Simulation summary

## In3BSbAs3 (#38)
LDA results
remark: without LO-TO splitting
highest Γ-point phonon frequency: 521 1/cm

## Cs2SrCdCl6 (#225)
PBEsol results
incompressibility: 29 GPa

## HfIrCu4 (#216)
SCAN results
formation enthalpy: -0.31 eV/atom

## CaLaPd (#107)
LDA (VWN) results
D(E) averaged from about 0.2 eV below to about 0.2 eV above E_F: 1.198 states/eV per atom
⟨v_F⟩: 2.789 10⁵ m/s

## SrIrRhB2 (#119)
vdW-DF results
D(E) averaged from about 0.2 eV below to about 0.2 eV above E_F: 0.132 states/eV per atom

## RaIn2H6 (#160)
PBEsol results
frequency of the lowest Γ-point optical mode (negative values denote imaginary frequencies): -334.8 1/cm
mean electronic dielectric constant ε_∞: 4.330
zero-frequency electronic refractive index (directional average): 2.081
signed birefringence (n_ε − n_ω): -0.090

## CdGa4P4Se (#160)
PBEsol results
Debye temperature from elastic constants: 357.4 K

## CsKIn2Pb2 (#99)
SOGGA results
remark: doubtful
D(E) averaged from about 0.2 eV below to about 0.2 eV above E_F: 0.163 states/eV per atom

## In4GaAsSb4 (#44)
LDA results
formation enthalpy: -0.10 eV/atom

## Cs2SnHgBr6 (#148)
HSEsol results
calculated direct gap E_g,dir: 1.687 eV

## MgZrNi2 (#225), +1.5% shear deformation between [001] and [110]
HSE06 results
D(E) averaged from about 0.2 eV below to about 0.2 eV above E_F: 0.535 states/eV per atom
⟨v_F⟩: 6.197 10⁵ m/s
elastic strain energy: 0.564 meV atom⁻¹
shearing stress (τ): 0.854 GPa

## MoRuCu (#107)
r2SCAN-L results
volume: 13.9 Å^3/atom